Computed values

r²SCAN ΔSCF on r²SCAN+rVV10 geometries predicts that a surface Ir atom (bonded to H and 9 Ir; level with the adsorbate-free surface's top heavy atom) beside intact adsorbed SiH2(NEt2)2 on bare Ir(111) (coverage 0.63 per nm²) (remark: its lab check passed, but had no case like this; at best metastable, as a reacted form is lower) has a core-level Ir 4f7/2 binding energy (from the Fermi level, calibrated to one measured line) of 60.46 eV, a core-level Ir 4f7/2 binding-energy shift (relative to the substrate's own line) of -0.35 eV, an initial-state part of the Ir 4f7/2 shift (relative to the substrate's own line) of -0.39 eV and a final-state (screening) part of the Ir 4f7/2 shift (relative to the substrate's own line) of 0.04 eV.